First-principles data

When tetragonal Al2CdAu7 in I4/mmm, No. 139 is calculated with DFT (r2SCAN), the magnetic moment is 0.0 μB/atom.

When Hf4BN3 in R-3m is calculated with DFT (r2SCAN), the magnetic moment is 0.0 μB/atom.

When Bi4Ir6O19 in I23 is calculated with DFT (r2SCAN) (remark: the magnetic order is undecided), the magnetic moment is 0.1 μB/atom.

We ran DFT (r2SCAN) on orthorhombic TaPdBa4O8 in Cmmm, No. 65 and found that its magnetic moment is 0.0 μB/atom.

When ErMnO3 in Pnma is calculated with r2SCAN+U (remark: 4f moments left out), the magnetic moment is 0.8 μB/atom.

We ran r2SCAN+rVV10 on tetragonal NiYBN in P4/nmm, No. 129 and found that its magnetic moment is 0.0 μB/atom.

We ran r2SCAN+rVV10 on orthorhombic NiTaSi in Pnma, No. 62 and found that its magnetic moment is 0.0 μB/atom.

When rhombohedral Hf3Y5N8 in R-3m, No. 166 is calculated with DFT (r2SCAN), the magnetic moment is 0.0 μB/atom.